DFT results

We ran GGA-PBEsol on Ga₄NAs₃ in P4̄3m and found that its incompressibility is 84 GPa.
When body-centered cubic strontium is calculated with PET-OMAD-S (machine-learned potential), the Poisson's ratio (Voigt–Reuss–Hill average) is 0.218. Experiment gives Sr (fcc, Fm-3m) a Poisson's ratio of 0.28 (polycrystal).
When hexagonal sodium antimonide in P6₃/mmc is calculated with HSE06@PBE, the theoretical minimum vertical band gap is 1.008 eV. Experimentally, Na3Sb (P63/mmc) has a band gap of 1.1 eV (hexagonal, Na3As type, n-type).
When Al₄Rh₃Ni in Im3̄m is calculated with PET-OMAD-S (machine-learned potential), the cell volume per atom is 12.8 Å3/atom.
We ran HSE06@PBE on α-B in R-3m and found that its theoretical band gap is 1.90 eV. Experiment gives B (phase not stated) a band gap of 1.55 eV (298 K).
We ran PET-MAD-S 1.6 (machine-learned potential) on ordered AlAs₀.₂₅Sb₀.₇₅ in P4̄m2 and found that its incompressibility is 54 GPa.
We ran GGA-PBEsol on MgInAlO4 in R3m and found that its elastic modulus C13 is 115.3 GPa, its elastic modulus C33 is 268.0 GPa, its elastic modulus C44 is 70.30 GPa, its Poisson's ratio (Voigt–Reuss–Hill average) is 0.322, its longitudinal sound speed in the polycrystalline material is 7.266 km/s and its vt (polycrystal) is 3.724 km/s.
When ScGaN2 in P3m1 (+2% biaxial strain in the (0001) plane) is calculated with r²SCAN, the orientationally averaged effective hole mass (harmonic average) is 1.162 m₀, the E_strained − E_unstrained is 7.380 meV per atom and the half-trace of the in-plane stress tensor (compression negative) is 4.390 GPa.
When Al₂Zr₄CN in P3̄m1 is calculated with GGA-PBEsol, the cell volume per atom is 16.5 Å3/atom.
We ran LDA on Au (gold) (at a pressure of 3 GPa) and found that its DOS within ~0.2 eV of EF is 0.278 states/eV per atom and its average Fermi velocity is 13.49 10⁵ m/s.
We ran SevenNet-0 (machine-learned potential) on BN (boron nitride) in F4̄3m ((111) in-plane biaxial strain of -0.5%) and found that its E_strained − E_unstrained is 0.824 meV per atom and its half-trace of the in-plane stress tensor (compression negative) is -4.494 GPa.
When YPd2In in Fm-3m is calculated with r²SCAN, the DOS within ~0.2 eV of EF is 0.465 states/eV per atom and the average Fermi velocity is 7.078 10⁵ m/s.